Simulation summary

1. Li4MoB4 [P-3m1]: PBEsol with the coupling to phonons electronic specific heat coefficient γ 9.33 mJ/(mol K²)
2. Lu3CSb [Pm-3m]: r2SCAN atomic volume 21 Å³/atom
3. sodium metaantimonite [C2/c]: a calculation of effective masses (r2SCAN on HSE06's structure, without spin-orbit coupling) averaged hole mass from the r2SCAN meta-GGA 1.49 m_0, electron DOS mass 0.53 m_0, m*_e along the lightest axis 0.42 m_0, m*_e along the heaviest axis 0.73 m_0, interband spacing to the next-higher band at the electron band edge 1.50 eV, valence-band DOS effective mass 2.50 m_0
4. half-Heusler yttrium platinum antimonide: r2SCAN+rVV10 with independent particles and r2SCAN+rVV10's gap, where absorption reaches 1 per μm photon energy at α = 1 × 10⁴ cm⁻¹ 0.67 eV